Calculated properties

| crystal | system | method | remark | energy relative to 0.875 rock-salt MgO + 0.125 rock-salt BaO [meV per formula unit] |
|---|---|---|---|---|
| rocksalt MgO with 2 Mg replaced by Ba in a supercell of 16 formula units | single quasirandom configuration, fully relaxed at zero pressure | DFT (LDA) | not checked against measurements; the rock-salt cell is partly reconstructed | 400.0 |